* YCl2 [R3m]: r²SCAN+D4 volume 25.9 Å3/atom
* scandium zirconium nitride ScZr6N8 [Fm-3m]: r2SCAN elongation of the equilibrium morphology 1, equilibrium crystal shape (ECS) flatness 1, weighted surface energy γ̄ (Wulff shape) 1.49 J/m2, formation energy of a 5 nm nanoparticle -1.728 eV atom⁻¹